Computed values

[r2SCAN-D4//ωB97X-D3(BJ)] gas-phase dissociative ionization e⁻ + Mo(dmae) → Mo⁺ + dmae + 2 e⁻, dmae: 2-dimethylaminoethoxo (remark: not checked against measurements): thermochemical threshold Eth(0 K) = 10.47 eV
[r2SCAN+rVV10] TiN(111) with a full monolayer of O at the next-layer N lattice sites and 1/3 ML H bonded to O, reaction O-H* + HfI4 → O-HfI3* + HI, supercell area of 0.93 nm²: length of the new Hf-O bond in the product = 2.12 Å
[r2SCAN ΔSCF on r2SCAN+rVV10 geometries] 0.25 ML O(fcc)/Ir(111)-(2×2), surface Ir atom (bonded to 9 Ir, and to Cl of the adsorbate; 1.2 Å below the adsorbate-free surface's top heavy atom; one of 2 alike) beside reacted SiH2Cl2 (split into ClHSi (on Ir and O), OH (with O from the slab, with no bond to the surface) and Cl (on Ir)), surface concentration Γ = 0.98 nm⁻² (remark: its lab check passed, but had no case like this; other products may be lower): Ir 4f7/2 core-level binding energy (CLBE, Fermi-level reference, aligned to one measured peak) = 60.48 eV, Ir 4f7/2 CLS relative to the substrate component = -0.33 eV, initial-state part of BE(Ir 4f7/2) − BE(substrate Ir 4f7/2) = -0.37 eV, final-state contribution to the Ir 4f7/2 core-level shift relative to the substrate peak = 0.04 eV
[GGA-PBEsol] wurtzite-structure AlN with 41.7% of its cation sites occupied by Gd, no applied stress, one SQS realization with cell contents Al28Gd20N48, uniformly poled (one domain) (remark: the same calculation in r2SCAN+rVV10 missed its lab check): d33 = 22.1 pm/V, d31 = -10.1 pm/V, d15 = -7.6 pm/V, substrate-clamped piezoelectric response d33,f along c = 10.15 pm/V
[transition-state theory on optB88-vdW//r2SCAN+rVV10] amorphous Si3N4 with 4.3 NH2 and 4.3 NH per nm², reaction [C7H5O2]* + MoO2Cl2 → Cl* + [C7H5O2]MoO2Cl at a full inhibitor layer of benzoic acid (bound by PhCOOH + NH2* → C7H5O2* + NH3; 4.3 per nm²), less one molecule per cell,, 1.16 nm² cell, gas at 10 Pa (remark: not checked against measurements; from a constrained structure, not a true saddle; its edge-sharing tetrahedra may be unusually reactive; one patch of a glass that a learned potential made; the slab has a lower form; the true top may be higher; with estimated vibrations): log10 of the net rate per site in s⁻¹ at 250 °C, for this reaction in the absence of competing ones = -8.3, log10 of the net rate per site in s⁻¹ at 400 °C, for this reaction in the absence of competing ones = -6.6, log10 of the net rate per site in s⁻¹ at 550 °C, for this reaction in the absence of competing ones = -5.4
[r2SCAN ΔSCF on r2SCAN+rVV10 geometries] pristine RuAl (110) facet, surface Ru atom (bonded to 6 Al and 4 Ru, and to 2 C of the adsorbate; 0.2 Å above the adsorbate-free surface's top heavy atom) beside intact adsorbed C2H4, surface concentration Γ = 1.00 nm⁻² (remark: its lab check passed, but had no case like this; its calibration, in a metal, may not carry over): Ru 3d5/2 core-level binding energy (CLBE, Fermi-level reference, aligned to one measured peak) = 279.03 eV
[r2SCAN+rVV10] free-standing (001) slab of polar orthorhombic (Pca21) Hf0.5Zr0.5O2 with 4 cation layers, alternating hafnium and zirconium planes, polar c axis, oxygen replaced with fluorine in a 1:2 ratio, 2 O replaced for every 26 Å² of each face, faces designated by the polarization as cut (remark: not checked against measurements; the film left that phase as it relaxed, and what it became depends on the search): ECN of cation layer 1 from the P+ surface = 6.9, ECN of cation layer 2 from the P+ surface = 6.7, ECN of cation layer 3 from the P+ surface = 6.7, ECN of cation layer 4 from the P+ surface = 6.9
[r²SCAN] amorphous InGaZnO4 with a low mass density of 5.53 g cm⁻³, Ga atom (bonded to 4 O; 2.92 Å from the defect) at an O vacancy (charge 0; the missing O was bonded to 2 In and 1 Ga; nearest metals Ga at 1.8 Å, In at 1.8 Å, In at 2.7 Å, Ga at 2.9 Å and Zn at 3.3 Å) (remark: such values missed their lab check; a learned potential made the glass): nuclear quadrupole coupling constant C_Q of ⁷¹Ga = 13.0 MHz, η (EFG) = 0.66
[PBEsol on HSE06 geometries] HfO2 [Pca21], N on O's site, charge 0, spin 1/2, on the O site with 3 Hf at a mean 2.10 Å, about C1 symmetry, nucleus: Hf with 6 O at 2.04 to 2.27 Å and 1 N at 2.18 Å, 2.18 Å from the atom with the most spin (remark: the electron may be partly the host's own): net spin within the atom's Voronoi cell = -0.004 electrons
[HSE] α-quartz SiO2, H-As pair (H_i–As_Si), charge -1, spin 1/2, about C1 symmetry, nucleus: Si with 4 O at 1.58 to 1.63 Å, 2.94 Å from the atom with the most spin (remark: this charge is never the stable one; the isotropic part lacks core polarization): Si-29 contact hyperfine constant = -23.3 MHz, anisotropic ²⁹Si hyperfine constant b (A∥ = a + 2b) = -1.86 MHz
[B3LYP-D4/C-PCM] the first intermediate in the aqueous cleavage of the Si-N bond of Si(NH2)3-NHSiH3 (a cluster model of silicon nitride) by HF2⁻, 3 further explicit waters, etchant at 1 mol/L, associative path; at this point: adduct: Si-N bond distance (bond to the leaving group) = 1.743 Å, silicon–fluorine distance in the new bond = 1.733 Å, angle between the newly formed bond and the leaving-group bond = 90 °
[r2SCAN-D4/SMD//B3LYP-D4] the aqueous cleavage of the Si-O bond of SiF3-OSiH3 (a cluster model of SiO2) by H3PO4, 3 further explicit waters, etchant at 1 mol/L, associative path (remark: this method missed its lab check; the change with temperature is unreliable): log10 of the Eyring rate constant per bond (s⁻¹) at 80 °C and 1 M etchant = 4.9, log10 of the Eyring rate constant per bond (s⁻¹) at 160 °C and 1 M etchant = 4.3